Computed values

orthorhombic AlVMoO₇ (Pnma) | DFT (r2SCAN) | formation energy from the elements: -2.5 eV/atom
orthorhombic Tl₃Hg₂Sc₂F₁₁ (Cmmm), no spin | r2SCAN+rVV10 | formation energy from the elements: -2.8 eV/atom
tetragonal YCuOSe (P4/nmm) | DFT (r2SCAN) | formation energy from the elements: -2.2 eV/atom
tetragonal Mn₂CoH₅O (I4mm) | r2SCAN+rVV10 | formation energy from the elements: -0.4 eV/atom
tetragonal Li₄GeO₄ (P4̄2₁c) | DFT (r2SCAN) | formation energy from the elements: -2.1 eV/atom
tolbachite (CuCl₂) (C2/m) | DFT (r2SCAN) | formation energy from the elements: -0.8 eV/atom [experiment: formation enthalpy -220 kJ/mol (298 K)]
monoclinic NaFe₂O₃F (Cm) | DFT (r2SCAN) | formation energy from the elements: -1.9 eV/atom
rhombohedral K₃LuCl₆ (R3) | DFT-PBE | formation energy from the elements: -2.2 eV/atom
tetragonal ThCoIrSi₂ (P4/nmm), no spin | DFT (r2SCAN) | formation energy from the elements: -0.9 eV/atom
cubic RbAlO₂ (Fd3̄m) | DFT (r2SCAN) | formation energy from the elements: -2.8 eV/atom
tetragonal CsTl₂TaS₄ (I4̄2m) | DFT (r2SCAN) | formation energy from the elements: -1.0 eV/atom
monoclinic CaY₂ZrO₆ (P2₁) | DFT (r2SCAN) | formation energy from the elements: -3.7 eV/atom
δ-P₃N₅ | DFT-PBE | formation energy from the elements: 0.1 eV/atom [experiment: P3N5 (phase not stated): formation enthalpy -0.387 eV/atom (298 K)]
RbMn3CrO8 (P2/m) | r2SCAN+rVV10 | formation energy from the elements: -2.2 eV/atom
monoclinic Nb₆Co₄Al₃ (C2/m) | DFT (r2SCAN) | formation energy from the elements: -0.3 eV/atom
Mo3TeSe3 (R-3) | r2SCAN+rVV10 | formation energy from the elements: -0.5 eV/atom